DFT results

With ωB97X-D3(BJ), we obtain for gaseous SF2⁻ (doublet, anion of: sulfur difluoride) a S(center)–F(ligand) distance of 1.828 angstrom and a F–S–F valence angle of 178 °.
Calculations on gaseous SF3⁺ (singlet, cation of: sulfur trifluoride) with ωB97X-D3(BJ) yield a S(center)–F(ligand) distance of 1.506 angstrom and a F–S–F valence angle of 100 °.